Calculated properties

a mean-field microkinetic model on optB88-vdW//rev-vdW-DF2 (worse than guessing on published processes) run on thermal ALD of Rh on Rh(111) from Rh(CH2CHCHCH2)Cp, then N2O, doses: 10 Pa for 2 s then 100 Pa for 10 s, with 5 s purges (remark: this model missed its lab check; the precursor already loosens a ligand as it lands; the model has no sink for the precursor's carbon, so any that stays limits growth; no growth of Rh, with solid C favoured; that may be false, as this functional puts deposition too far uphill; not yet steady) finished: net growth per cycle (GPC) of Rh at 100 °C = 0.00 atoms/nm²